Calculated properties

| Crystal | Symmetry | Method | Density [g/cm3] | Formation energy with respect to competing phases [meV/atom] | Energy of cohesion [eV atom⁻¹] | observed |
|---|---|---|---|---|---|---|
| AlP3O9 | C2/c | r2SCAN | 2.87 | 13 | 5.57 | AlP3O9 (tetragonal): density 2.78 g/cm³ |
| KCa(OH)3 | P1 | r2SCAN | 2.18 | 44 | 4.07 | - |